First-principles data

HSE06 on r2SCAN geometries run on amorphous-phase InGaZnO4, O atom (bonded to 2 Ga and 1 Zn; 3.35 Å from the defect) at an O vacancy holding one H (charge -1; as H on metal; the missing O was bonded to 1 In, 1 Ga and 2 Zn; nearest metals Ga at 2.0 Å, In at 2.1 Å, Zn at 2.3 Å, Zn at 2.4 Å and In at 3.6 Å) (remark: such values missed their lab check; a learned potential made the glass; it may ionize in a larger cell; metals trap two of the electrons, and in HSE06 such forms are almost never as stable as charge +1) finished: C_Q(¹⁷O) = 4.69 MHz